{"compound": "Hf2SnSiO8", "space_group": "I-4m2", "method": "LDA", "lowest optical phonon at the zone centre (negative if imaginary) [cm⁻¹]": 58.50, "mean electronic relative permittivity": 4.328, "long-wavelength refractive index (mean over directions)": 2.080, "birefringence (extraordinary less ordinary index)": 0.129}
{"compound": "NiAs-type titanium monosulphide", "system": "[0001] axis strained uniaxially by +1.6%", "method": "PBE", "computed band gap [eV]": 0.00}
{"compound": "Cs2SnPbI6", "space_group": "P4/m", "method": "PBEsol", "volume [Å³ per atom]": 46.3}
{"compound": "TiPb2S6", "space_group": "P-3m1", "method": "PBE+D3(BJ)", "volume [Å³ per atom]": 22.0}
{"compound": "HgZnS2", "space_group": "P3m1", "system": "+6.75% [1-100]/[11-20] shear strain", "method": "PBEsol", "mean distance to the nearest neighbour [Å]": 2.390, "shortest distance from S to its first shell of neighbours [Å]": 2.304, "longest distance from S to its first shell of neighbours [Å]": 2.533}
{"compound": "FeCoAgPb", "space_group": "F-43m", "method": "PBE", "net magnetic moment [μB per atom]": 1.08}
{"compound": "CoVBiO6", "space_group": "P42nm", "method": "r2SCAN", "largest spin moment on one atom [μB]": 2.850}
{"compound": "WSTe", "space_group": "P63mc", "system": "ordered P3m1 structure with 40% unlike-atom pairs", "method": "HSE06", "computed band gap [eV]": 0.93}